Computed values

compound  symmetry  system  method  computed energy gap [eV]  experiment
AlSb  R-3m  at 4 gigapascals  DFT (LDA)  0.00  AlSb (sphalerite, F-43m) at ambient pressure: band gap 1.6 eV (298 K)
Ag5V  P2/m  at 6 gigapascals  DFT-PBEsol  0.00  -
ZrCaN2  R-3m  -  DD-r2SCANH  1.51  -
Si4AsN3O2  P1  P1 ordering, 46% unlike pairs  GW (G0W0@HSE06)  5.32  -
InGaSb2  P-4m2  -  OFR2  0.00  Ga0.5In0.5Sb (alloy, F-43m): band gap 0.43 eV
CdCu2GeSe2Te2  Fmm2  uniaxial [100] strain of -1.6%  DFT-PBEsol  0.00  -
AgCu  P4/mmm  -2% uniaxial strain along [100]  MN12-SX  0.00  -
Nb3Ga2  P4/mbm  -  DFT-HSE06  0.00  -